First-principles data

formula, symmetry, case, functional, result
wurtzite GaN, P63mc, "Se on N's site, charge +1", DFT-r2SCAN, average Bader charge of 4 Ga atoms 2.3 Å from the defect center 1.52 e; average Bader charge of 3 N atoms 3.2 Å from the defect center -1.61 e; net Bader charge of one gallium atom located 3.3 Å from the centre of the defect 1.63 e; average Bader charge of 9 N atoms 3.3 Å from the defect center -1.60 e
InGaZnO4, P2/m, "Al on Ga's site next to a vacancy of Zn, Ga and Zn ordered in rows, charge -2, atom: Ga with 5 O at 1.87 to 2.02 Å, 3.1 Å from the defect", DFT-r2SCAN, QTAIM atomic charge of Ga in the ground state 1.93 e; Ga Bader charge variation ΔQ with respect to the perfect lattice 0.00 e
zinc-blende GaAs, F-43m, "interstitial O, charge -2, atom: Ga with 1 O at 2.06 Å and 4 As at 2.45 to 2.70 Å, 2.1 Å from the defect", DFT-r2SCAN, QTAIM atomic charge of Ga in the ground state 0.88 e; Ga Bader charge variation ΔQ with respect to the perfect lattice 0.21 e
β-gallia, -, "Li_Ga, charge state -2, at the Ga site coordinated by 6 O at 1.94–2.07 Å", DFT-r2SCAN, average Bader charge of 2 Ga atoms 3.2 Å from the defect center 1.89 e; average Bader charge of 2 Ga atoms 3.3 Å from the defect center 1.89 e